Calculated properties

rhombohedral TiGa2Li2GeO8 (R3, rhombohedral) | r2SCAN | calculated band gap E_g: 4.41 eV
tetragonal Zn3Li2S4 (P-42m, tetragonal) | HSE06 | calculated band gap E_g: 3.54 eV
Li5Ti7Os6 (P4/mmm) | r2SCAN+rVV10 | calculated band gap E_g: 0.00 eV
trigonal ZnGeTeO6 (P312, trigonal) | HSE06 | calculated band gap E_g: 3.97 eV
cubic Pb26BaSe27 (Fm-3m, cubic) | HSEsol | calculated band gap E_g: 0.73 eV
Al2SbAs (P-4m2) | G0W0 with spin-orbit coupling | calculated band gap E_g: 1.45 eV
orthorhombic GaInS2 (Cmc21, orthorhombic) | r2SCAN+rVV10 | calculated band gap E_g: 1.69 eV
orthorhombic Ti2O3F2 (Cmmm, orthorhombic) | HSE06 | calculated band gap E_g: 4.27 eV
monoclinic TcIn31O31N (Cm, monoclinic) | HSE06 | calculated band gap E_g: 1.41 eV
monoclinic Cd5HgLi12S12 (C2, monoclinic) | r2SCAN+rVV10 | calculated band gap E_g: 2.00 eV
orthorhombic AlZnPS (Pmc21, orthorhombic) | HSE06 | calculated band gap E_g: 3.08 eV
monoclinic Ta2NbO12P2F (P21/c, monoclinic) | HSE06 | calculated band gap E_g: 4.29 eV
NaAlGeO4 (I-4) | HSE06 | calculated band gap E_g: 5.91 eV
cubic Co2W3C (P4132, cubic) | r2SCAN | calculated band gap E_g: 0.00 eV
orthorhombic Si2BC2P (Cmc21, orthorhombic) | HSE06 | calculated band gap E_g: 2.43 eV
orthorhombic Os3Pr2 (Immm, orthorhombic) | HSE06 (remark: 4f levels left out) | calculated band gap E_g: 0.00 eV
tetragonal SiAs2Te4 (P42/m, tetragonal) | HSE06 | calculated band gap E_g: 1.12 eV
trigonal ZnLaAsTe (P3m1, trigonal) | DD-RSH-CAM with spin-orbit coupling | calculated band gap E_g: 0.85 eV
orthorhombic NiCo2Nb2TiSi3 (Pnma, orthorhombic) | r2SCAN | calculated band gap E_g: 0.00 eV
orthorhombic TiCs2S3 (Cmcm, orthorhombic) | HSE06 | calculated band gap E_g: 2.23 eV
YScAl2O6 (Pmn21) | HSE06 | calculated band gap E_g: 6.71 eV
trigonal GeSi7O16 (P3121, trigonal) | HSE06 | calculated band gap E_g: 7.30 eV
La4O4TeSe (P-3m1) | evGW0 | calculated band gap E_g: 2.89 eV
monoclinic MgLu2SiO6 (P21/c, monoclinic) | r2SCAN | calculated band gap E_g: 6.58 eV
chalcopyrite CdSnP2 (I-42d) | HSE06 | calculated band gap E_g: 1.20 eV; vs expt.: band gap 1.17 eV (chalcopyrite)
Zn3BeO4 (Cm) | HSE06 | calculated band gap E_g: 3.23 eV
rhombohedral Al6Ge5 (R-3c, rhombohedral) | HSE06 | calculated band gap E_g: 0.84 eV
cubic NbAg3Te4 (P-43m, cubic) | HSE06 | calculated band gap E_g: 1.64 eV
MgSe (P63/mmc) | G0W0 with spin-orbit coupling | calculated band gap E_g: 3.73 eV; vs expt.: MgSe (zinc blende, F-43m): band gap 4.05 eV (300 K)
CsLi4BaSrLaAl12N16 (I-4) | DD-r2SCANH with spin-orbit coupling | calculated band gap E_g: 4.45 eV
monoclinic ZnLi6GeSi2Te2Se8 (C2, monoclinic), start: r²SCAN | GW (G₀W₀@r2SCAN) | calculated band gap E_g: 3.34 eV
Tl2Zn3F8 (C2/m) | HSE06 | calculated band gap E_g: 5.17 eV